Relaxed structures from a DFT study of the aqueous cleavage of the Si-Si bond of Si(OH)3-Si(SiH3)(GeH3)2 (a cluster model of SiGe) by HF; 3 further explicit waters

They can include metastable forms and fragments. Learned potentials proposed many of the starting structures.

The reactants' complex (1 F, 2 Ge, 19 H, 6 O and 3 Si atoms, singlet), relaxed in B3LYP-D4 in a continuum of water:
31
pbc="F F F"
O -0.21 1.063 1.615
Si 0.43 1.464 0.147
O 0.295 3.079 -0.168
O 2.038 1.112 0.144
Si -0.771 0.407 -1.553
Si -0.434 1.636 -3.518
Ge 0.032 -1.824 -1.885
Ge -3.104 0.358 -1.029
F 2.784 -0.907 1.765
O 1.211 -2.65 1.66
O 1.528 0.695 3.612
O -1.111 -1.51 1.975
H 0.407 1.03 2.402
H 0.792 3.708 0.379
H 2.35 0.341 0.672
H -1.025 2.995 -3.397
H -1.066 0.956 -4.68
H 1.019 1.785 -3.802
H -0.585 -2.799 -0.862
H -0.339 -2.318 -3.299
H 1.567 -1.882 -1.742
H -3.93 -0.08 -2.257
H -3.597 1.751 -0.587
H -3.385 -0.64 0.114
H 2.037 -1.752 1.695
H 0.284 -2.244 1.752
H 1.236 -3.074 0.785
H 2.063 1.464 3.866
H 2.13 0.124 3.089
H -1.748 -1.731 1.278
H -0.896 -0.557 1.83

The products' complex (1 F, 2 Ge, 19 H, 6 O and 3 Si atoms, singlet), relaxed in B3LYP-D4 in a continuum of water:
31
pbc="F F F"
O 0.721 3.244 -1.443
Si 0.334 3.016 0.123
O 1.376 2.015 0.845
O -1.219 2.605 0.296
Si -0.387 -0.979 -1.013
Si -0.944 -3.254 -0.95
Ge -1.796 0.172 -2.565
Ge 1.901 -0.724 -1.665
F 0.545 4.498 0.731
O -1.928 1.115 2.378
O 0.676 0.381 2.835
O 1.652 -2.066 2.169
H 0.667 2.482 -2.042
H 1.113 1.425 1.605
H -1.517 2.041 1.067
H -0.133 -3.964 0.077
H -0.681 -3.883 -2.271
H -2.381 -3.447 -0.618
H -1.221 1.556 -2.928
H -1.924 -0.644 -3.869
H -3.212 0.373 -1.984
H 2.214 0.731 -2.066
H 2.865 -1.127 -0.528
H 2.202 -1.628 -2.88
H 0.982 -2.74 1.973
H -2.462 0.355 2.099
H 1.003 -0.532 2.623
H 1.047 0.602 3.703
H -0.582 -0.406 0.341
H -1.049 0.737 2.62
H 2.137 -1.956 1.335

An intermediate (1 F, 2 Ge, 19 H, 6 O and 3 Si atoms, singlet), relaxed in B3LYP-D4 in a continuum of water:
31
pbc="F F F"
O 0.425 1.927 -0.241
Si 0.398 0.412 0.512
O 0.459 -0.319 -1.135
O 1.877 -0.321 0.905
Si -1.647 -0.651 1.009
Si -2.4 -0.217 3.179
Ge -3.31 0.098 -0.54
Ge -1.466 -3.022 0.725
F 0.377 1.201 2.082
O 4.035 -0.31 -0.77
O 1.813 2.794 -2.409
O 2.333 0.269 -2.635
H 0.391 2.653 0.399
H 0.383 -1.285 -1.14
H 2.153 -0.142 1.816
H -1.401 -0.655 4.192
H -3.674 -0.932 3.474
H -2.65 1.236 3.383
H -2.933 -0.28 -1.99
H -4.697 -0.518 -0.244
H -3.469 1.636 -0.489
H -2.844 -3.72 0.72
H -0.622 -3.663 1.85
H -0.769 -3.349 -0.617
H 2.231 1.279 -2.689
H 4.633 0.406 -0.504
H 3.311 -0.315 -0.091
H 1.214 3.151 -3.083
H 1.238 2.565 -1.634
H 3.121 0.089 -2.018
H 1.491 -0.018 -2.018

An intermediate (1 F, 2 Ge, 19 H, 6 O and 3 Si atoms, singlet), relaxed in B3LYP-D4 in a continuum of water:
31
pbc="F F F"
O -1.182 2.157 0.824
Si -0.448 1.753 2.203
O 0.795 0.729 2.076
O -1.454 1.1 3.321
Si 1.355 -0.537 -0.97
Si 3.058 -1.946 -1.759
Ge 2.499 1.576 -1.157
Ge 0.029 -0.387 -2.974
F 0.125 3.134 2.792
O -1.471 -1.659 3.052
O -1.313 -1.691 0.53
O -2.739 0.293 -0.394
H -1.774 1.508 0.367
H 0.914 0.217 1.233
H -2.284 1.548 3.55
H 2.57 -3.341 -1.981
H 4.183 -2.065 -0.782
H 3.693 -1.535 -3.05
H 3.624 1.733 -0.095
H 3.188 1.857 -2.524
H 1.55 2.783 -0.922
H 0.78 -0.012 -4.285
H -1.106 0.672 -2.85
H -0.708 -1.718 -3.297
H -0.385 -1.374 0.251
H -2.285 -2.087 3.362
H -1.558 -0.708 3.294
H -1.943 -0.977 0.184
H -1.371 -1.695 1.575
H -3.694 0.325 -0.214
H -2.647 0.351 -1.362

An intermediate (1 F, 2 Ge, 19 H, 6 O and 3 Si atoms, singlet), relaxed in B3LYP-D4 in a continuum of water:
31
pbc="F F F"
O 0.391 -0.052 2.596
Si 1.221 -0.094 1.131
O 2.594 -1.033 0.967
O 0.284 -1.729 0.824
Si 0.286 0.982 -0.738
Si 1.776 2.605 -1.526
Ge -0.297 -0.448 -2.565
Ge -1.718 2.134 -0.104
F 2.126 1.321 1.541
O 1.2 -3.439 -0.979
O -2.324 -1.695 0.657
O -2.358 -0.122 2.869
H 0.643 0.711 3.138
H 3.415 -0.527 1.053
H 0.652 -2.345 0.124
H 3.136 2.035 -1.73
H 1.323 3.161 -2.832
H 1.896 3.741 -0.573
H -0.833 0.382 -3.753
H 0.923 -1.247 -3.08
H -1.39 -1.465 -2.173
H -2.943 1.195 -0.124
H -1.597 2.725 1.318
H -2.012 3.302 -1.073
H -1.375 -0.058 2.805
H 1.417 -2.985 -1.81
H 2.037 -3.833 -0.687
H -2.57 -1.178 -0.126
H -0.724 -1.722 0.735
H -2.504 -1.101 1.43
H -2.675 0.776 2.685
